Within DFT-PBEsol, AuAg4CuSn4 (space group Pm) is found to have a shortest Au nearest-neighbour distance of 2.757 Å and a longest Au–neighbour distance in the first coordination sphere of 3.118 Å.
monoclinic Ag₂AuTe₂ (space group C2/m) was studied in DFT-PBEsol, where its shortest Au nearest-neighbour distance equals 2.705 Å and its longest Au–neighbour distance in the first coordination sphere equals 3.006 Å.
monoclinic InSn₄AuSb₄ (space group P2) was studied in DFT-PBEsol, where its shortest Au nearest-neighbour distance equals 2.874 Å and its longest Au–neighbour distance in the first coordination sphere equals 2.936 Å.
NaAuTe2 (space group C2/m) was studied in DFT-r2SCAN, where its shortest Au nearest-neighbour distance equals 2.686 Å and its longest Au–neighbour distance in the first coordination sphere equals 2.686 Å.